Simulation summary

Calculations on Os₉W₃Zr₄ (space group Pm-3m) with DFT-r2SCAN yield a formation energy of 0.1 eV/atom.

With r2SCAN+U, we obtain for WTiMn₂O₆ (space group P2₁/c) a largest atomic moment of 4.16 μB, a magnetisation of 0.00 T and a lead of parallel spins over the best other order of -59 meV per magnetic atom.

With DFT-r2SCAN, we obtain for K₃MnGa₂O₁₀H₄ (space group Cm) a magnetic moment of 0.0 μB/atom.

Calculations on TiNbFe2Ru2Sn2 (space group P-4m2) with DFT-r2SCAN yield a magnetic moment of 0.0 μB/atom.

With r2SCAN+U, we obtain for CuMgO2 (space group Pmma) a formation energy of -1.9 eV/atom.

Calculations on MgCu₂Lu₂S₅ (space group Cmcm) with r2SCAN+rVV10 yield a density of 6.17 g/cm³ and a cohesive energy of 4.99 eV/atom.

With DFT-r2SCAN, we obtain for Cr₂HoSi₂ (space group I4/mmm) a formation energy of -0.6 eV/atom.

With DFT-r2SCAN, we obtain for Sn₂RhRu₃Fe₂ (space group Amm2) a density of 10.29 g/cm³, an energy above competing phases of 243 meV/atom, a cohesive energy of 4.98 eV/atom and a states at Fermi level of 0.57 per eV per atom.

Calculations on Ba2CaY2C3 (space group P21/m) with DFT-r2SCAN yield a volume of 31 Å³/atom.

Calculations on MgGaAlSnAs4 (space group Pc) with DFT-HSE06 yield a computed least direct gap of 1.42 eV.

Calculations on FeCo₂Se₃ (space group R-3c) (double counting: fixed, kelvin: 600) with PBEsol+DMFT at 600 K with a fixed double counting yield a magnetic ions' share of the states at the poorer edge of the gap by DMFT, taken as 0 if there is no gap or a wide band sets it of 0.00 %.

With DFT-r2SCAN, we obtain for PdGeO₄ (space group P2/m) a magnetic moment of 0.0 μB/atom.